{"compound": "gaseous Zr(OEt)2⁻", "system": "doublet, anion of: diethoxozirconium", "method": "ωB97X-D3(BJ)", "E_ZPE [eV]": 3.782}
{"compound": "PtSi", "space_group": "Pnma, orthorhombic", "system": "(010)-oriented surface, axes: 5.7 × 3.6 × 6.0 Å", "method": "optB88-vdW//rev-vdW-DF2", "remark": "not checked against measurements", "work function φ [eV]": 5.13, "observed": "PtSi (Pnma): work function 4.97 eV"}
{"compound": "otherwise H-covered Si(001)-2×1 with unrebonded SB steps", "system": "reaction SiHCl3(g) → SiCl3* + H* (dissociative adsorption) at two neighbouring atoms of a step's edge (bare Si and bare Si), 4.73 nm² cell", "method": "r2SCAN+rVV10", "remark": "not checked against measurements", "adsorption energy before reaction (negative if bound) [eV]": -0.38, "reaction energy from separated reactants to product [eV]": -2.18}
{"compound": "a 2-atom Ta cluster on TiN(111), with a full layer of NH in the places of the next N", "system": "lowest form found, including any reaction with the surface", "method": "r2SCAN+rVV10", "remark": "it reacts with the surface, and a lower structure may well be missing; an idealized termination", "shortest Ta-Ta distance in the cluster [angstrom]": 2.85, "minimum distance to surface H atoms [angstrom]": 1.84, "Bader net charge on the supported cluster (positive = electron-deficient) [e]": 3.79, "ms of the cluster (Hirshfeld, net) [μB]": 0.4, "cluster–support adhesion energy, E_adh (gas-phase cluster fixed in the adsorbed geometry as reference, positive for binding) [eV]": 13.09}
{"compound": "3C-SiC", "space_group": "F-43m", "system": "Er on Si's site", "method": "HSE06 hybrid DFT", "remark": "not checked against measurements; 4f levels left out", "(+1/0) CTL above the VBM [eV]": 0.32, "(+1/0) CTL below the CBM [eV]": 1.90, "(0/-1) CTL above the VBM [eV]": 0.88, "(0/-1) CTL below the CBM [eV]": 1.34, "observed": "SiC (4H, P63mc): defect level above the valence band 0.75 eV (for Er, donor, DLTS); SiC (6H, P63mc): defect level above the valence band 0.78 eV (for Er, donor, DLTS)"}
{"compound": "α-cristobalite SiO2(101) with 4.9 single silanols per nm²", "system": "reaction O-H* + GeCl4 → O-GeCl3* + HCl (first ligand exchange), 1.63 nm² cell", "method": "transition-state theory on r2SCAN+rVV10", "remark": "this method missed its lab check on barriers; a higher saddle may lie on the way", "log10 of the first-order rate constant in s⁻¹ for barrier crossing from the adsorbed state at 300 °C": 4.8, "log10 of the first-order rate constant in s⁻¹ for barrier crossing from the adsorbed state at 400 °C": 5.8}
{"compound": "amorphous In-Ga oxide (In:Ga = 1:5)", "system": "Ga atom (neighbours O at 1.90, 1.91, 1.99, 2.00 and 2.07 Å; nearest metal Ga at 3.05 Å; 4.89 Å from the defect) at an O vacancy (charge +1; the missing O was bonded to 3 Ga; nearest metals Ga at 1.2 Å, Ga at 1.8 Å, Ga at 3.3 Å, Ga at 3.6 Å and Ga at 3.6 Å)", "method": "LAK on r2SCAN geometries", "remark": "not checked against measurements; a learned potential made the glass; the isotropic part lacks core polarization; this form is never the stable one in HSE06", "isotropic component of the ⁶⁹Ga hyperfine coupling tensor [MHz]": 88.0, "⁶⁹Ga hyperfine tensor principal component with the smallest absolute value [MHz]": 86.0, "intermediate-magnitude principal value of the ⁶⁹Ga hyperfine tensor [MHz]": 86.0, "largest-magnitude principal value of the ⁶⁹Ga hyperfine tensor [MHz]": 93.0}
{"compound": "LaNiIn4", "space_group": "Cmcm", "system": "r2SCAN structure, axes a < c < b", "method": "r2SCAN+SOC + Boltzmann transport with a constant mean free path", "remark": "not checked against measurements", "Δρ⊥/ρ0 (orbital, averaged over three axes, Bλ = 100 T·nm) [%]": 3.6, "Δρ⊥/ρ0 (orbital, averaged over three axes, Bλ = 1000 T·nm) [%]": 70, "longitudinal orbital MR (three-axis average, field × mean free path = 100 T nm) [%]": 1.4, "longitudinal orbital MR (three-axis average, field × mean free path = 1000 T nm) [%]": 19}